We ran DFT-r2SCAN on orthorhombic Li₂GeSSe₂ (Imm2) and found that its electron band mass is 0.40 m_0.
When monoclinic Bi₂RbAgS₄ (C2) is calculated with optB86b-vdW, the electron band mass is 0.40 m_0.
When rhombohedral Zr₂FeLiO₆ (R3) is calculated with DFT-r2SCAN (remark: doubtful), the electron band mass is 4.21 m_0.
When Na2BaSiS4 (I-42m) is calculated with mBEEF, the electron band mass is 0.51 m_0.
When trigonal Al₆P₅Sb (P3m1) is calculated with TPSS (remark: doubtful: the gap is so narrow that the bands may be inverted), the electron band mass is 0.35 m_0.
When rhombohedral AlIn₂ScN₄ (R3m) is calculated with DFT-r2SCAN, the electron band mass is 0.43 m_0.
We ran HISS on Rb5NaS2Te (P4/mmm) and found that its electron band mass is 0.41 m_0.
We ran r²SCAN+SOC on rhombohedral SrBaAsI (R3m) and found that its electron band mass is 0.45 m_0.
We ran DFT-HSE06 on monoclinic ZnBr₃ (C2) (remark: doubtful) and found that its electron band mass is 1.93 m_0.
When monoclinic Al₃GaAsP₂Sb (Cm) is calculated with r²SCAN+D3(BJ), the electron band mass is 0.22 m_0.
When Cu4Zn2SiGeS8 (Pm) is calculated with BEEF-vdW, the electron band mass is 0.23 m_0.
When YHCl2 (P63/mmc) is calculated with LDA+U+SOC, the electron band mass is 0.76 m_0.
We ran optB86b-vdW on rhombohedral Mg₂Zn₂SeTe₃ (R3m) and found that its electron band mass is 0.12 m_0.
We ran DFT-r2SCAN on monoclinic Hg₂MgTeSSe (P2₁) and found that its electron band mass is 0.09 m_0.
We ran DFT-r2SCAN on InGa2Al2Sb5 (Cm) (remark: doubtful) and found that its electron band mass is 0.06 m_0.
When tetragonal NbLuO₄ (P4/nbm) is calculated with mBEEF, the electron band mass is 3.51 m_0.